Computed values

hexagonal BaGe in P6₃/mmc, no. 194, NiAs-type input structure by PET-OMAD-S (machine-learned potential) => ΔEf -0.08 eV per atom
CuPt-ordered GaInSb₂ by PBE+D3(BJ) => volume per atom 32.2 Å³ per atom
monoclinic In₃N₆Sc₂Y in C2/m, no. 12, (010) in-plane biaxial strain of +1.5% by PBEsol => computed electronic band gap 1.67 eV
WReS3Se in P3m1 by rVV10 => magnetization M 0.05 μB per atom
orthorhombic AlInN₂ in Pna2₁, no. 33 by AM05 (remark: doubtful: it includes the strain energy of another functional's geometry) => E − E(Cm) -58.28 meV per atom
monoclinic HfO₈Si₂Zr in Pm, no. 6, in the HfZrTi₂O₈ lattice by PBE (remark: doubtful) => me* 0.82 m0
Li2ScTa in Pmm2 by PBEsol => volume per atom 18.6 Å³ per atom
dhcp Al in P6₃/mmc, no. 194, +2.25% shear, axes [11̄00] and [112̄0] by PET-MAD-S 1.6 (machine-learned potential) => lowest optical phonon frequency at Γ (imaginary shown as negative) 80.15 cm-1